DFT results

* TaO₂ in I4₁/amd, P = 6 GPa: WC (remark: doubtful: it includes the strain energy of another functional's geometry) enthalpy difference with respect to the rutile structure 1.950 meV/atom
* fluorite RuO₂, P = 3 GPa: GGA-PBE enthalpy difference with respect to the rutile structure 174.0 meV/atom